First-principles data

Calculations on Cd on Ga's site in wurtzite GaN (P63mc) (charge 0, spin 1/2, about Cs symmetry, nucleus: Ga with 4 N at 1.94 to 1.95 Å, 3.52 Å from the atom with the most spin) with HSE06 hybrid DFT (remark: the isotropic part lacks core polarization) yield an isotropic ⁶⁹Ga hyperfine coupling a of -15.1 MHz and an axial ⁶⁹Ga hyperfine coupling b (A∥ = a + 2b) of 0.40 MHz.
With r2SCAN on HSE06 geometries, we obtain for O-site N neighboring Li in an interstitial position in β-gallia (C2/m) (charge +1, spin 1/2, on the O site with 3 Ga at a mean 1.87 Å, about C1 symmetry, nucleus: Ga with 3 O at 1.83 to 1.86 Å and 1 N at 1.89 Å, 1.89 Å from the atom with the most spin) (remark: the isotropic part lacks core polarization; in a test radical the isotropic part was over 25% off the all-electron value) an isotropic ⁶⁹Ga hyperfine coupling a of -132 MHz and an axial ⁶⁹Ga hyperfine coupling b (A∥ = a + 2b) of 3.15 MHz.